Within transition-state theory on HSE06-D3(BJ)//r2SCAN+rVV10, the reaction O-H* + Hf(NMe2)4 → O-Hf(NMe2)3* + HNMe2 (Hf(NMe2)4 = tetrakis(dimethylamido)hafnium) at a full inhibitor layer of (dimethylamino)trimethylsilane (bound by SiMe3(NMe2) + H* → SiC3H9* + C2H7N; 0.7 per nm²) on methylated amorphous SiO2 (a model of SiOCH), with 2.8 Si-CH3 and 1.4 OH per nm² (1.45 nm² cell, gas at 10 Pa) (remark: not checked against measurements; from a constrained structure, not a true saddle; one patch of a glass that a learned potential made; the slab may have a lower form; the top may be a constrained point on the way into the layer; with estimated vibrations) is found to have a log10 of the net rate per site in s⁻¹ at 150 °C, ignoring competing reactions of -2.4, a log10 of the net rate per site in s⁻¹ at 250 °C, ignoring competing reactions of -3.0 and a log10 of the net rate per site in s⁻¹ at 350 °C, ignoring competing reactions of -3.3. The reaction [C6H4N3]* + Mo(CO)6 → [C6H4N3]Mo(CO)5* + CO at a full inhibitor layer of benzotriazole (bound by benzotriazole + OH* → C6H4N3* + H2O; 3.6 per nm²) on amorphous Al2O3 with 7.2 OH per nm² (1.11 nm² cell, gas at 10 Pa) was studied in transition-state theory on optB88-vdW//r2SCAN+rVV10 (remark: not checked against measurements; one patch of a glass that a learned potential made; the slab has a lower form; with estimated vibrations), where its log10 of the net rate per site in s⁻¹ at 150 °C, ignoring competing reactions equals -13.0, its log10 of the net rate per site in s⁻¹ at 250 °C, ignoring competing reactions equals -10.6 and its log10 of the net rate per site in s⁻¹ at 350 °C, ignoring competing reactions equals -8.9. The reaction [C5H14NSi]* + Hf(NEtMe)4 → NEtMe* + [C5H14NSi]Hf(NEtMe)3* (Hf(NEtMe)4 = tetrakis(ethylmethylamido)hafnium) at a full inhibitor layer of (dimethylamino)trimethylsilane (bound by SiMe3(NMe2) → SiC5H14N* + ½ H2; 1.9 per nm²) on bare Ru(0001) (1.57 nm² cell, gas at 10 Pa) was studied in transition-state theory on r2SCAN+rVV10 (remark: not checked against measurements; from a constrained structure, not a true saddle; with estimated vibrations), where its log10 of the net rate per site in s⁻¹ at 150 °C, ignoring competing reactions equals -30.5, its log10 of the net rate per site in s⁻¹ at 250 °C, ignoring competing reactions equals -26.0 and its log10 of the net rate per site in s⁻¹ at 350 °C, ignoring competing reactions equals -22.9. Within transition-state theory on ωB97M-V//r2SCAN+rVV10, the reaction Mo(CO)6 → MoC6O6(NH2)* (in which the surface's Si-N bond parts, with what it took from the surface in brackets) at a full inhibitor layer of pivalic acid (bound by tBuCOOH + NH2* → C5H9O2* + NH3; 3.4 per nm²) on amorphous Si3N4 with surface densities of 4.3 NH2 and 4.3 NH per nm² (in-plane cell area 1.16 nm², pressure of the gas 10 Pa) (remark: not checked against measurements; from a constrained structure, not a true saddle; its edge-sharing tetrahedra may be unusually reactive; one patch of a glass that a learned potential made; the final products' energy is unknown; the slab has a lower form; with estimated vibrations) is found to have a log10 of the net rate per site in s⁻¹ at 150 °C, ignoring competing reactions of -56.6, a log10 of the net rate per site in s⁻¹ at 250 °C, ignoring competing reactions of -45.9 and a log10 of the net rate per site in s⁻¹ at 350 °C, ignoring competing reactions of -38.6. Within transition-state theory on rev-vdW-DF2//r2SCAN+rVV10, the reaction O-[C4H12NSi]* + Hf(NMe2)4 → O-Hf(NMe2)3* + [C4H12NSi]NMe2 (Hf(NMe2)4 = tetrakis(dimethylamido)hafnium) at a full inhibitor layer of bis(dimethylamino)dimethylsilane (bound by SiMe2(NMe2)2 + H* → SiC4H12N* + C2H7N; 1.7 per nm²), less one molecule per cell, on non-crystalline HfO2 with 6.7 surface OH groups per square nanometer (in-plane cell area 1.19 nm², pressure of the gas 10 Pa) (remark: not checked against measurements; from a constrained structure, not a true saddle; one patch of a glass that a learned potential made; other bonds change too; the separated products may be too high; with estimated vibrations) is found to have a log10 of the net rate per site in s⁻¹ at 150 °C, ignoring competing reactions of -9.5, a log10 of the net rate per site in s⁻¹ at 250 °C, ignoring competing reactions of -9.1 and a log10 of the net rate per site in s⁻¹ at 350 °C, ignoring competing reactions of -8.9. The reaction Mo(MeCp)(CO)2(NO) → O* + C8H7MoNO2* (Mo(MeCp)(CO)2(NO) = dicarbonyl(methylcyclopentadienyl)(nitrosyl)molybdenum) at a full inhibitor layer of bis(dimethylamino)dimethylsilane (bound by SiMe2(NMe2)2 → SiC4H12N* + C2H6N*; 1.3 per nm²), less one molecule per cell, on bare tungsten(110) (in-plane cell area 1.48 nm², pressure of the gas 10 Pa) was studied in transition-state theory on rev-vdW-DF2//r2SCAN+rVV10 (remark: not checked against measurements; an upper limit; with estimated vibrations), where its log10 of the net rate per site in s⁻¹ at 150 °C, ignoring competing reactions equals 4.2, its log10 of the net rate per site in s⁻¹ at 250 °C, ignoring competing reactions equals 4.2 and its log10 of the net rate per site in s⁻¹ at 350 °C, ignoring competing reactions equals 4.1. Within transition-state theory on optB88-vdW//r2SCAN+rVV10, the reaction OH* + BuSH → SBu* + H2O (BuSH = butanethiol) on hydroxylated (-111) surface of monoclinic ZrO2, with 4.5 bridging OH groups per nm² (in-plane cell area 1.33 nm², pressure of the gas 10 Pa) (remark: r2SCAN+rVV10 missed its lab check on sticking probabilities; includes a rearrangement of the surface; no saddle was found) is found to have a log10 of the net rate per site in s⁻¹ at 150 °C, ignoring competing reactions of 4.1, a log10 of the net rate per site in s⁻¹ at 250 °C, ignoring competing reactions of 3.9, a log10 of the net rate per site in s⁻¹ at 350 °C, ignoring competing reactions of 3.7 and a log10 of the net rate per site in s⁻¹ at 450 °C, ignoring competing reactions of 3.6. The reaction O-H* + RuCpEt(CO)2 → O-RuEt(CO)2* + CpH (RuCpEt(CO)2 = dicarbonyl(cyclopentadienyl)(ethyl)ruthenium) on TiN(111) covered by a complete O layer continuing the N sublattice, with H on one third of the O atoms (in-plane cell area 0.93 nm², pressure of the gas 10 Pa) was studied in transition-state theory on rev-vdW-DF2//r2SCAN+rVV10 (remark: this method missed its lab check on sticking probabilities; from a constrained structure, not a true saddle; with estimated vibrations), where its log10 of the net rate per site in s⁻¹ at 150 °C, ignoring competing reactions equals -13.5, its log10 of the net rate per site in s⁻¹ at 250 °C, ignoring competing reactions equals -11.4, its log10 of the net rate per site in s⁻¹ at 350 °C, ignoring competing reactions equals -10.0 and its log10 of the net rate per site in s⁻¹ at 450 °C, ignoring competing reactions equals -8.9.